Computed values

Mg2InSbN4 (space group Pc, No. 7) by HSE06 hybrid DFT => computed energy gap 2.3 eV
Na3BP2 (space group P2_1/c, No. 14) by HSE06 hybrid DFT => computed energy gap 2.6 eV
CdAlSbS (space group R3m, No. 160) by HSE06 hybrid DFT => computed energy gap 1.1 eV
L12 ScPt3 by r2SCAN meta-GGA => computed energy gap 0.0 eV
Ba5Sb3 (space group P6_3/mcm, No. 193), nonmagnetic calculation by r2SCAN meta-GGA => computed energy gap 0.0 eV
CuGeAsSe (space group Pmn2_1, No. 31) by HSE06 hybrid DFT => computed energy gap 0.1 eV
monoclinic WO3 (space group P21/c) by r²SCAN+U => computed energy gap 2.2 eV [lab value: band gap = 2.8 eV (approximate)]
Ba6CeO8 (space group Fm-3m, No. 225) by HSE06 hybrid DFT => computed energy gap 4.2 eV
La2Ga2Se (space group R-3m) by HSE06 hybrid DFT => computed energy gap 0.0 eV
Sc2SiSe (space group I4_1/amd, No. 141) by HSE06 hybrid DFT => computed energy gap 0.0 eV
AuInO2 (space group P6_3/mmc, No. 194) by HSE06 hybrid DFT => computed energy gap 1.1 eV
TaRh2 (space group Pnma, No. 62), nonmagnetic calculation by r2SCAN meta-GGA => computed energy gap 0.0 eV